Calculations on the elementary step O2* → 2O* on Ru(0001) in the presence of 5.9 C2H5* per nm² (1.02 nm² cell) with rev-vdW-DF2 (remark: not checked against measurements; an adsorbed state may be short-lived) yield a surface reaction energy ΔE, each adsorbate in its own cell of -3.91 eV.

With r2SCAN+rVV10//rev-vdW-DF2, we obtain for the reaction COH* → OH* + C* on Al/Co-terminated CoAl(110) (remark: not checked against measurements; the slab's lower magnetic state isn't used) a surface reaction energy ΔE, each adsorbate in its own cell of -0.42 eV.

With RPBE//rev-vdW-DF2, we obtain for the elementary step *AlH(N(CH3)3) → *AlH + *N(CH3)3 on the (111) surface of rhodium (remark: this method puts whole depositions too far uphill) a surface reaction energy ΔE, each adsorbate in its own cell of 0.82 eV.

Calculations on the reaction H2* → 2 H* on Mo(110) precovered with 2.3 PhEt per nm² (1.75 nm² cell, PhEt: ethylbenzene) with RPBE//rev-vdW-DF2 (remark: not checked against measurements; it may split as it lands) yield a surface reaction energy ΔE, each adsorbate in its own cell of -0.80 eV.

Calculations on the reaction C2* → 2 C* on Si-terminated C49-TiSi2(021) (axes a < c < b) with RPBE//rev-vdW-DF2 (remark: not checked against measurements) yield a surface reaction energy ΔE, each adsorbate in its own cell of -0.67 eV.

With ωB97M-V//r2SCAN+rVV10, we obtain for the reaction O-H* + MoOCl4 → O-MoOCl3* + HCl on a-TiO2 (4.1 OH/nm²) (1.46 nm² cell) (remark: not checked against measurements; one patch of a glass that a learned potential made) a reaction energy from the separated reactants to the adsorbed products of -1.29 eV, an E(separated products) − E(separated reactants) of -0.95 eV and a by-product desorption energy of 0.34 eV.

Calculations on the reaction N-H* + MoCl5 → N-MoCl4* + HCl on TiN(111) capped with a complete NH layer in place of the next N layer (0.93 nm² cell) with optB88-vdW//r2SCAN+rVV10 (remark: not checked against measurements) yield a reaction energy from the separated reactants to the adsorbed products of -0.66 eV, an E(separated products) − E(separated reactants) of -0.35 eV, a reaction energy including product desorption, relative to the separated reactants, with the surface annealed of -2.00 eV and a by-product desorption energy of 0.31 eV.

With RPBE//rev-vdW-DF2, we obtain for BHCl(ads) → BCl(ads) + H(ads) on the W(110) surface (remark: not checked against measurements) a surface reaction energy ΔE, each adsorbate in its own cell of -0.31 eV.